Calculated properties

When monoclinic Li2SnGeSe3S (space group Cm) is calculated with PBEsol, the one-third of the trace of the high-frequency dielectric tensor is 9.388 and the static refractive index n(0) averaged over directions is 3.064.
When rhombohedral CaAl2B2O7 (space group R32) (at p = 2 GPa) is calculated with PBEsol, the one-third of the trace of the high-frequency dielectric tensor is 2.540, the static refractive index n(0) averaged over directions is 1.594 and the birefringence Δn (ne − no) is -0.077.
When zircon-type LuVO4 (space group I41/amd) (+2% uniaxial strain along [110], other dimensions held) is calculated with r²SCAN+D3(BJ), the one-third of the trace of the high-frequency dielectric tensor is 4.102 and the static refractive index n(0) averaged over directions is 2.025.
We ran PBEsol+U on rhombohedral strontium tellurate (SrTeO4) (space group R-3m) and found that its one-third of the trace of the high-frequency dielectric tensor is 6.493 and its static refractive index n(0) averaged over directions is 2.548.